orthorhombic CsLi₂Sb in Pmmn, No. 59, (100) face, d_slab = 4.8 Å by r²SCAN -> electron affinity χ 1.51 eV
TiV3N4 in Pm-3m by GGA-PBEsol -> V/N 8.7 Å³/atom
orthorhombic ordered Cd₀.₅Zn₀.₅Se₀.₅Te₀.₅ in Pmn2₁, No. 31, Ga substitutional on Zn, 12.5% Ga-doped by r²SCAN -> lattice constant a 4.347 angstrom, b 8.762 angstrom, lattice parameter c 6.040 angstrom, ⟨d_NN⟩ (dopant site, 4-fold coordination) 2.655 angstrom, relative change in volume per atom 1.262 %
orthorhombic MgZnSiO₄ in Pmc2₁, No. 26, neutral Mg vacancy, 28-atom supercell by r2SCAN+D3(BJ) -> net spin magnetisation per cell 2 μB, largest on-site spin moment 0.227 μB
hexagonal WRh₃ in P6₃/mmc, No. 194, Ru substitutional on W, 1 in every 6 substituted by r²SCAN -> near-Fermi-level density of states (DOS, window half-width ≈ 0.4 eV) 0.857 states/eV per atom
tetragonal CaTiIr₂Ge in I4̄m2, No. 119, neutral antisite Ti on the Ca sublattice, 25-atom supercell by r²SCAN -> near-Fermi-level density of states (DOS, window half-width ≈ 0.4 eV) 0.632 states/eV per atom
MoPt3 in I4/mmm by GGA-PBEsol -> near-Fermi-level density of states (DOS, window half-width ≈ 0.4 eV) 0.783 states/eV per atom
rhombohedral YScAsTe in R3m, No. 160, (112̄0) face, d_slab = 4.0 Å by DFT-LDA -> work function 4.20 eV
L12 PdCu₃ in Pm3̄m, No. 221, Mg substitutional on Pd, 1 in every 8 substituted by r²SCAN -> lattice constant a 3.677 angstrom, ⟨d_NN⟩ (dopant site, 12-fold coordination) 2.614 angstrom, relative change in volume per atom 0.405 %
orthorhombic Ca₂Al₂O₅ in Ima2, No. 46, Cu substitutional on Ca, 1 in every 8 substituted by HSE -> substitution energy E_sub 5.79 eV
tetragonal ordered Ta₀.₂Nb₀.₈ in I4/m, No. 87, (001) face, d_slab = 4.9 Å by GGA-PBEsol -> computed electronic band gap 0.00 eV
orthorhombic Hf₆In₅Sb in Cmmm, No. 65 by mBEEF (remark: doubtful: it includes the strain energy of another functional's geometry) -> heat of formation -0.27 eV atom⁻¹